InSc3STe5 (Cm) | r2SCAN meta-GGA | hole eff. mass (directional harmonic avg.) 0.448 m_e
LiYBr4 (P2/m) | DFT-LDA (remark: doubtful) | hole eff. mass (directional harmonic avg.) 1.761 m_e